Computed values

compound & space group & case & functional & remark & result \\
\hline
monoclinic HfO2 & P21/c & W on Hf's site next to Zr on Hf's site, charge +1, spin 1/2, about C1 symmetry, nucleus: O with 1 W at 1.91 Å and 2 Hf at 2.15 to 2.19 Å, 1.91 Å from the atom with the most spin & r2SCAN on HSE06 geometries & - & quadrupole coupling eQVzz/h of ¹⁷O 2.67 MHz; net spin on the atom (in its Voronoi cell) 0.031 electrons \\
alpha-Al2O3 & R-3c & La on Al's site next to Zn on Al's site, charge 0, spin 1/2, about C1 symmetry, nucleus: O with 4 Al at 1.85 to 1.98 Å, 2.54 Å from the atom with the most spin & r2SCAN on HSE06 geometries & - & quadrupole coupling eQVzz/h of ¹⁷O 2.00 MHz; net spin on the atom (in its Voronoi cell) 0.040 electrons \\
β-gallium sesquioxide & C2/m & substitutional Ca on the Ga site, charge 0, spin 1/2, on the Ga site with 6 O at a mean 2.00 Å, about C1 symmetry, nucleus: O with 2 Ga at 1.91 to 2.07 Å and 1 Ca at 2.32 Å, with the most spin & r2SCAN on HSE06 geometries & - & quadrupole coupling eQVzz/h of ¹⁷O -11.3 MHz; net spin on the atom (in its Voronoi cell) 0.714 electrons \\
ordered Hf$_{0.5}$Zr$_{0.5}$O$_{2}$ & Pc & Al-Al pair ($\mathrm{Al_{Zr}}$–$\mathrm{Al_{Zr}}$), polar orthorhombic phase, Hf and Zr in alternate (001) planes, charge -1, spin 1/2, about C1 symmetry, nucleus: O with 1 Al at 1.86 Å, 1 Hf at 2.14 Å and 1 Zr at 2.29 Å, 2.85 Å from the atom with the most spin & r2SCAN on HSE06 geometries & this charge is never the stable one & quadrupole coupling eQVzz/h of ¹⁷O 2.30 MHz; net spin on the atom (in its Voronoi cell) 0.042 electrons \\
monoclinic zirconium(IV) oxide & - & substitutional Tc on the Zr site, charge +1, spin 1, about C1 symmetry, nucleus: O with 1 Tc at 2.00 Å and 2 Zr at 2.10 to 2.11 Å, 2.0 Å from the atom with the most spin & r2SCAN on HSE06 geometries & - & quadrupole coupling eQVzz/h of ¹⁷O -3.88 MHz; net spin on the atom (in its Voronoi cell) 0.038 electrons \\
bixbyite In2O3 & Ia-3 & As on O's site, charge +2, spin 1/2, about C1 symmetry, nucleus: O with 4 In at 2.14 to 2.24 Å, 3.56 Å from the atom with the most spin & r2SCAN on HSE06 geometries & this charge is never the stable one & quadrupole coupling eQVzz/h of ¹⁷O 1.54 MHz; net spin on the atom (in its Voronoi cell) 0.040 electrons \\
rutile tin(IV) oxide & - & substitutional Cd on the Sn site, charge 0, spin 1, about D2h symmetry, nucleus: O with 2 Sn at 2.04 Å and 1 Cd at 2.12 Å, 3.02 Å from the atom with the most spin, mean of 2 alike & r2SCAN on HSE06 geometries & - & quadrupole coupling eQVzz/h of ¹⁷O 7.91 MHz; net spin on the atom (in its Voronoi cell) 0.212 electrons \\
tetragonal HfSiO$_{4}$ (hafnium(IV) silicate) & I4$_{1}$/amd & N-Y pair ($\mathrm{N_{O}}$–$\mathrm{Y_{Hf}}$), charge 0, spin 1, about Cs symmetry, nucleus: O with 1 Si at 1.60 Å and 2 Hf at 2.12 to 2.27 Å, 2.7 Å from the atom with the most spin, mean of 2 alike & r2SCAN on HSE06 geometries & the sign means little, as η is near 1 & quadrupole coupling eQVzz/h of ¹⁷O -2.26 MHz \\